First-principles data

MnP-type NiSi (111) twin boundary with Cu in place of Si, 0.88 solute atoms per nm²; RPBE (remark: not checked against measurements; the solute's site lies off the boundary plane); segregation energy from the same sort of site in bulk NiSi (negative if bound) at the most stable site: 0.05 eV